Computed values

Task: estimate the RPBE result for interstitial F at the Σ3 (112)[1-10] symmetric tilt grain boundary in CsCl-type RuAl (solute concentration per unit boundary area: 1.15 nm⁻²) (remark: not checked against measurements).
Answer: ΔE_seg, most stable site, referenced to the like site in bulk RuAl (negative for binding) -1.28 eV